Cl-for-O substitution in amorphous Ga-Zn oxide with 1 Ga to every 5 Zn
functional: HSE06 (relaxed in HSE06)
remark: a learned potential made the glass; not checked against measurements
standard deviation over sites of the Fermi level, counted upwards from the conduction band minimum, at which the ion takes two electrons and parts into a neutral O vacancy and a distant ion (charge +1): 0.33 eV